Q: What does HSE06 on r2SCAN geometries give for an O atom (bonded to 1 Ga and 2 Zn; 3.32 Å from the defect) at interstitial H (charge -1; as H on metal; nearest metals Zn at 1.6 Å, Zn at 1.8 Å, In at 2.7 Å, Zn at 3.2 Å and Zn at 3.6 Å) in amorphous InGaZnO4 (cooled at 270 K/ps) (remark: such values missed their lab check; a learned potential made the glass; the structure isn't a minimum in HSE06; usually not the lowest form at this charge)?
A: The ¹⁷O quadrupolar coupling constant C_Q is 5.13 MHz.

Q: What does HSE06 on r2SCAN geometries give for an O atom (bonded to 1 In and 2 Ga; 3.05 Å from the defect) at an O vacancy (charge 0; the missing O was bonded to 2 In and 1 Ga; nearest metals Ga at 1.6 Å, In at 2.2 Å, In at 2.6 Å, Ga at 3.0 Å and In at 3.6 Å) in amorphous In-Ga-O with In:Ga = 3:1 (remark: such values missed their lab check; a learned potential made the glass)?
A: The ¹⁷O quadrupolar coupling constant C_Q is 5.31 MHz.

Q: What does HSE06 on r2SCAN geometries give for an O atom (bonded to 4 In; 2.32 Å from the defect) at an O vacancy holding two H (charge +2; as one H on metal and a hydroxyl; the missing O was bonded to 3 In and 1 Zn; nearest metals Zn at 1.8 Å, In at 2.1 Å, In at 2.4 Å, In at 2.4 Å and Ga at 3.8 Å) in amorphous multicomponent oxide with In, Ga and Zn cations in a mole ratio of 2:1:1 (remark: such values missed their lab check; a learned potential made the glass)?
A: The ¹⁷O quadrupolar coupling constant C_Q is 3.95 MHz.